## BaCsI₃ (Pm-3m, no. 221)
PBEsol results
lowest zone-center optical phonon frequency (negative if imaginary): -29.39 cm⁻¹
mean high-frequency relative permittivity: 3.100
isotropically averaged refractive index n(λ → ∞): 1.761
birefringence Δn (n_e − n_o): 0.000